Calculated properties

cubic BN, Zn replacing B, charge +1, spin 1, about C3v symmetry, nucleus: B with 4 N at 1.56 to 1.57 Å, 2.78 Å from the atom with the most spin, mean of 6 alike | DD-PBE0 on HSE06 geometries | a_iso(¹¹B): -1.77 MHz | A_dip(¹¹B) (A∥ = A_iso + 2A_dip): 0.24 MHz | ¹¹B nuclear quadrupole coupling eQV_zz/h: -0.12 MHz | net spin within the atom's Voronoi cell: -0.002 electrons